DFT results

formula	space group	method	result
NbNi7As2	I4/mmm	r²SCAN	ΔE_f -0.21 eV per atom
Ni2RhSe6	C2/m	r²SCAN+rVV10	stiffness matrix element C44 52.6 GPa; stiffness matrix element C55 39.8 GPa; stiffness matrix element C66 18.8 GPa; stiffness matrix element C15 19.6 GPa; stiffness matrix element C25 9.6 GPa; stiffness matrix element C35 32.3 GPa
orthorhombic La3Al2Si2	Immm	r²SCAN	Si 3p PDOS per atom integrated over occupied states 3.0; mean energy of the filled silicon 3p states measured from the Fermi level -2.25 eV
monoclinic CdUBr6	C2/m	r²SCAN+rVV10 shifted to the HSE06 gap	refractive index n_a at 589 nm 1.89; n_b(589 nm) 1.89; n (E ∥ c, λ = 589 nm) 1.96
orthorhombic Sc5TaCo6	Immm	r²SCAN	ΔE_f -0.31 eV per atom
LaIrPt	Imma	r²SCAN	stiffness matrix element C11 269 GPa; stiffness matrix element C12 62.2 GPa; stiffness matrix element C13 176 GPa; stiffness matrix element C22 148 GPa; stiffness matrix element C23 65.1 GPa; stiffness matrix element C33 250 GPa
tetragonal ScRu2Sn	P4/mmm	r²SCAN	average QTAIM atomic volume of Sc 9.9 Å^3; average QTAIM atomic volume of Ru 19.9 Å^3; average QTAIM atomic volume of Sn 15.7 Å^3
orthorhombic LaPdGa2Ge	Imm2	r²SCAN	interband ε_2 at 3 eV 14; interband ε_2 at 5 eV 10
tetragonal HfPd7Ga2	I4/mmm	r²SCAN	interband ε_2 at 0.5 eV 26; interband ε_2 at 0.75 eV 24; interband ε_2 at 1 eV 32; interband ε_2 at 1.25 eV 24; interband ε_2 at 1.5 eV 37; interband ε_2 at 2 eV 30
LaNiCN	P4/nmm	r²SCAN	CIELAB lightness L* 62; a* value -3; b* -7; chroma C* 8
tetragonal Na2Zn2O3	P43212	r²SCAN	bulk modulus B 87 GPa
tetragonal BaPt2Bi2	I4/mmm	r²SCAN+rVV10	Re ε_r at 633 nm wavelength -5.3; optical dielectric constant (imaginary part, 633 nm) 11
tetragonal rubidium copper trifluoride (RbCuF3)	P4/mbm	r²SCAN	net magnetization 0.00 Bohr magnetons per atom
tetragonal La2Pd4Sn3Sb	P-4m2	r²SCAN	Sn 5s PDOS per atom integrated over occupied states 1.4; mean energy of the filled tin 5s states measured from the Fermi level -7.65 eV; Sn 5p PDOS per atom integrated over occupied states 2.7; mean energy of the filled tin 5p states measured from the Fermi level -2.82 eV; Sb 5s PDOS per atom integrated over occupied states 1.6; mean energy of the filled antimony 5s states measured from the Fermi level -9.98 eV
orthorhombic SrGdAgTe2Se	Cmcm	r²SCAN+rVV10	Ag 4d PDOS per atom integrated over occupied states 9.8; occupied Ag 4d band center relative to the valence band maximum -4.26 eV; Gd 5d PDOS per atom integrated over occupied states 1.9; Gd 4f PDOS per atom integrated over occupied states 7.1; occupied Gd 4f band center relative to the valence band maximum -5.33 eV; Te 5s PDOS per atom integrated over occupied states 1.8
Ba4Mn3CmO12	C2/m	r²SCAN+U	average QTAIM atomic volume of Ba 22.5 Å^3; average QTAIM atomic volume of Mn 6.6 Å^3; mean atomic basin volume of curium from Bader analysis 14.6 Å^3; average QTAIM atomic volume of O 12.9 Å^3
CaMo(PO4)2	C2/m	r²SCAN+U shifted to the HSE06 gap	static refractive index n(0) 1.84; ion-clamped dielectric constant 3.38; real part of the complex refractive index at 589 nm 1.90; long-wavelength refractive-index anisotropy 0.135; refractive-index anisotropy at 589 nm 0.190; direct absorption onset at α = 1 μm⁻¹ 3.06 eV
tetragonal La7GeBi2N2	I4/mmm	r²SCAN+rVV10	interband ε_2 at 0.5 eV 40; interband ε_2 at 0.75 eV 23; interband ε_2 at 1 eV 18; interband ε_2 at 1.25 eV 11; interband ε_2 at 1.5 eV 9.1; interband ε_2 at 2 eV 9.7
C7H14AgF3O3S4Si	P21	r²SCAN+rVV10	m_dh* 5.9 mₑ; effective valence band density of states (300 K) 3.6e+20 cm^-3; ΔE(VB1–VB2) 0.31 eV
cubic ScPdZn2	Fm-3m	r²SCAN	interband ε_2 at 0.5 eV 15; interband ε_2 at 0.75 eV 17; interband ε_2 at 1 eV 20; interband ε_2 at 1.25 eV 18; interband ε_2 at 1.5 eV 21; interband ε_2 at 2 eV 13
orthorhombic La3Ni3Ir	Cmcm	r²SCAN	volume per atom 20.7 Å³/atom
monoclinic Na3LuAt6	C2	r²SCAN+rVV10	volume per atom 39.7 Å³/atom
tetragonal BaRhBiAs	P4/nmm	r²SCAN+rVV10	magnitude of m_s(Rh) with SOC 0.45 μ_B; spin contribution to the total magnetic moment with SOC 0.61 μB per formula unit
monoclinic Tl2PuO2F4	C2/m	r²SCAN+U	magnitude of m_s(Pu) with SOC 1.54 μ_B; spin contribution to the total magnetic moment with SOC 1.87 μB per formula unit
Pd3Ag	Pmm2	r²SCAN	ΔE_f -0.01 eV per atom
monoclinic AgCr(SO4)2	C2/m	r²SCAN+U	rate of change of the band gap with pressure 15.5 meV/GPa; theoretical dE_g/d ln V -0.58 eV; theoretical hydrostatic deformation potential of the lowest direct gap (dE/d ln V) -0.37 eV; logarithmic derivative of the magnetic moment with respect to volume 0.01; bulk modulus B 37.2 GPa
triclinic Ag14Mn2Te9	P-1	r²SCAN+rVV10	shortest Mn–Te distance 2.73 Å; shortest Ag–Te distance 2.76 Å; nearest-neighbour Ag–Ag distance 2.87 Å
monoclinic Ca2Pd2Sn3	C2/m	r²SCAN	bulk modulus B 70 GPa
trigonal Li6MgPb2	P-3m1	r²SCAN	resistivity–mean free path product along the worst axis 45.2 ×10⁻¹⁶ Ω m²
triclinic C28H34N8O8S2	P-1	r²SCAN+rVV10	mean Bader charge on carbon atoms 0.20 e; mean Bader charge on hydrogen atoms 0.22 e; mean Bader charge on oxygen atoms -1.35 e; mean Bader charge on nitrogen atoms -1.13 e; mean Bader charge on sulfur atoms 3.38 e
tetragonal CaAuAl6	P4/mmm	r²SCAN	bulk modulus B 80 GPa
tetragonal La2Pd3AgGe4	P-4m2	r²SCAN	intensity reflection coefficient at 450 nm 42 %; intensity reflection coefficient at 550 nm 48 %; intensity reflection coefficient at 633 nm 49 %; intensity reflection coefficient at 650 nm 52 %